Task: estimate the transition-state theory on rev-vdW-DF2//r2SCAN+rVV10 result for the reaction N-[C2H6ClSi]* + Hf(NMe2)4 → N-Hf(NMe2)3* + [C2H6ClSi]NMe2 (Hf(NMe2)4 = tetrakis(dimethylamido)hafnium) at a full inhibitor layer of dichlorodimethylsilane (bound by SiMe2Cl2 + H* → SiC2H6Cl* + HCl; 2.6 per nm²), less one molecule per cell, on amorphous Si3N4 with 4.3 NH2 and 4.3 NH per nm² (1.16 nm² cell, gas at 10 Pa) (remark: not checked against measurements; a higher saddle may lie on the way; an unconfirmed saddle; its edge-sharing tetrahedra may be unusually reactive; one patch of a glass that a learned potential made; the slab has a lower form; with estimated vibrations).
Answer: lg(k/s⁻¹) for the reaction starting from the adsorbed state, 250 °C -19.8

Task: estimate the transition-state theory on rev-vdW-DF2//r2SCAN+rVV10 result for the reaction O-H* + HfCpCl3 → O-HfCl3* + CpH (HfCpCl3 = trichloro(cyclopentadienyl)hafnium) at a full inhibitor layer of (dimethylamino)trimethylsilane (bound by SiMe3(NMe2) + H* → SiC3H9* + C2H7N; 2.8 per nm²), less one molecule per cell, on OH-terminated amorphous SiO2 (4.1 OH nm⁻²) (surface cell area 1.45 nm², p = 10 Pa) (remark: not checked against measurements; one patch of a glass that a learned potential made; the slab has a lower form; with estimated vibrations).
Answer: lg(k/s⁻¹) for the reaction starting from the adsorbed state, 250 °C -2.0